Computed values

* AlScLa2O6 (P-6m2, no. 187): DFT-PBEsol (remark: doubtful: the cell is unstable against strain in DFT) elastic constant C11 166.7 GPa, elastic constant C12 112.4 GPa, elastic constant C13 48.26 GPa, elastic constant C33 344.4 GPa, elastic constant C44 -298.3 GPa
* ScBaGeF (P4/nmm, no. 129), +1% biaxial strain in the (110) plane: DD-r2SCANH calculated smallest direct gap 1.678 eV
* wurtzite CdSe (P63mc, no. 186), +1% biaxial strain in the (10-10) plane: HSEsol calculated band gap 1.40 eV; vs experimental value: unstrained CdSe (hexagonal, P63mc): band gap 1.7 eV
* Rb2AuBr (Cmcm): CAM-B3LYP calculated band gap 3.80 eV